DFT results

Fe4CoNi (Amm2) by DFT-PBE => largest Co–ligand distance in the first coordination shell 2.901 angstrom
CoNi3Si8 (Pmmm), (001) biaxial strain, ε = +2% by DFT-PBE => largest Co–ligand distance in the first coordination shell 2.365 angstrom, relative change in the (001) interplanar spacing -1.440 %
Pt2ZnCoO4 (P2/m), (100) biaxial strain, ε = -2% by DFT-PBEsol => largest Co–ligand distance in the first coordination shell 1.872 angstrom, relative change in the (100) interplanar spacing 2.145 %
VCoAg (Imm2) by DFT-PBE (remark: doubtful) => largest Co–ligand distance in the first coordination shell 2.381 angstrom
FeCoO2 (P2/m), (100) biaxial strain, ε = -1.5% by DFT-PBEsol => largest Co–ligand distance in the first coordination shell 2.097 angstrom, relative change in the (100) interplanar spacing 1.583 %
CoRu3Si4 (Pm), +1.5% uniaxial strain parallel to [100] by DFT-PBE => largest Co–ligand distance in the first coordination shell 2.435 angstrom, mean transverse normal strain -0.507 %
CrCoBr4 (Cmmm), under 6 GPa by DFT-PBEsol => largest Co–ligand distance in the first coordination shell 2.448 angstrom, ΔV/V -9.421 %
Fe3Co2 (Fmmm), (001) biaxial strain, ε = +0.75% by DFT-PBEsol => largest Co–ligand distance in the first coordination shell 2.432 angstrom, relative change in the (001) interplanar spacing -0.539 %